With r²SCAN+rVV10, we obtain for an inhibitor layer of diethyl disulfide (bound by Et2S2 → 2 C2H5S*) on clean Mo(110) surface (1.54 nm² cell, 0.7 molecules per nm²) an average S-Mo bond length to the surface of 2.58 angstrom, an average total Bader charge of the largest chemisorbed fragment of a molecule of -0.60 e and a shift in the slab cell's dipole moment on inhibitor coverage, relative to the uninhibited surface (positive end towards vacuum counted as positive) of 0.89 e Å.